| Formula | Symmetry | System | Theory | Remark | Result |
|---|---|---|---|---|---|
| Pca2_1 Hf0.5Zr0.5O2 (001) slab in vacuum (12 cation layers) | - | polar along c, Hf and Zr ordered in alternate layers, positive face carrying 1 extra OH⁻ and negative face 1 extra H⁺ per 26 Å² | r2SCAN on r2SCAN+rVV10 geometries | not checked against measurements; sensitive to the arrangement of H | E_vac(P+ face) − E_vac(P− face) 0.60 eV |
| zinc-blende boron arsenide | - | As antisite on the B site, charge 0, atom: As with 4 As at 2.40 to 2.43 Å, part of the defect | HSE06 ΔSCF on r2SCAN geometries | such values missed their lab check | As 3d core-level shift relative to the perfect crystal -0.27 eV |
| dissociation of adsorbed HF into adsorbed F and H on Ru(0001) with 3.9 preadsorbed CO per nm² | - | surface cell area 1.02 nm² | RPBE//rev-vdW-DF2 | any barrier to entering the layer is left out | Ea,app (from the gas-phase reactant) 0.58 eV |
| gas-phase reaction [In(OMe)3]2 → 2 In(OMe)3 | - | - | CCSD(T)//PBE0-D3(BJ) | not checked against measurements | Δ_dissH(298 K) 232.5 kJ/mol |
| WSi2 | I4/mmm | slip by [100] on (011), between atomic planes 0.96 Å apart, under 3% compressive strain along the plane's normal, counting the work against that constant stress | r²SCAN | - | magnitude of the slip vector 3.211 Å |
| one Ta atom on free-standing monolayer h-BN with a four-atom hole (one N and its three neighbours) whose 6 rim atoms each carry one H | - | - | RPBE on r2SCAN+rVV10 geometries | the same calculation in r2SCAN+rVV10 missed its lab check; a lower state that displaces an atom of the sheet isn't counted | maximum binding energy over all sites, relative to the free atom (positive = bound) 0.33 eV; relative energy of the deepest site (zero: adatom on pristine sheet) -0.23 eV |
| diamond-cubic germanium | - | F interstitial, net charge -1 e | HSE06 (partly with r2SCAN force constants) + T-matrix | not checked against measurements | phonon frequency at the scattering resonance 1.9 THz |
| aqueous cleavage of the Si-O bond of Si(CH3)3-OSi(OH)3 (a cluster model of a silylated oxide or low-k film) by NH3 | - | 3 more waters included explicitly, 1 mol dm⁻³ etchant, proceeds directly with no adduct | LC-ωPBE-D3(BJ)/SMD//B3LYP-D4 | this method missed its lab check | reactant-complex free energy at 25 °C, referenced to the free reactants 27.4 kJ/mol; Gibbs free energy of the transition state (Si–N formation, Si–O cleavage) relative to the separated reactants at 25 °C 108.6 kJ/mol; Gibbs free energy change from the separated reactants to the product complex at 25 °C 75.7 kJ/mol |
| gas-phase dissociation Si(NH2)(OMe)2⁺ → Si(OMe)2 + NH2⁺ | - | - | ωB97M-V//ωB97X-D3(BJ) | not checked against measurements | E_diss at 0 K 7.71 eV |
| amorphous multicomponent oxide with In, Ga and Zn cations in a mole ratio of 2:3:1 | - | H atom (neighbours Ga at 1.63 Å (which has 4 O), Ga at 2.00 Å (5 O); nearest O at 2.41 and 2.53 Å) at an O vacancy holding one H (charge 0; as H on metal; the missing O was bonded to 2 In and 2 Ga; nearest metals In at 1.7 Å, Zn at 1.8 Å, Ga at 2.2 Å, Ga at 3.2 Å and Ga at 3.6 Å) | r²SCAN | not checked against measurements; a learned potential made the glass; it may ionize in a larger cell; this form is never the stable one in HSE06 | isotropic hyperfine constant A_iso of ¹H 31.4 MHz; smallest-magnitude principal value of the ¹H hyperfine tensor 30.4 MHz; middle eigenvalue of the ¹H hyperfine matrix (ordered by magnitude) 30.8 MHz; largest-magnitude eigenvalue of the ¹H hyperfine matrix 33.1 MHz |
| amorphous multicomponent oxide with In, Ga and Zn cations in a mole ratio of 1:1:2 | - | Zn atom (bonded to 4 O; 3.15 Å from the defect) at an O vacancy (charge 0; the missing O was bonded to 2 Ga and 1 Zn; nearest metals Ga at 1.6 Å, Ga at 1.6 Å, Zn at 2.4 Å, Zn at 3.2 Å and Zn at 3.6 Å) | r²SCAN | not checked against measurements; a learned potential made the glass; with the core hole its sign may differ | Zn 1s binding energy shift without final-state effects, relative to the Zn average in the defect-free film 0.04 eV; defect-induced initial-state shift in the Zn 1s binding energy of the same atom 0.09 eV |
| wurtzite GaN | P63mc | Na on Ga's site, charge +1, spin 3/2, about C3v symmetry, nucleus: Na with 4 N at 2.22 to 2.23 Å, part of the defect, 2.23 Å from the atom with the most spin | PBEsol on HSE06 geometries | the isotropic part lacks core polarization | a_iso(²³Na) -13.6 MHz; anisotropic ²³Na hyperfine constant b (A∥ = a + 2b) -1.27 MHz |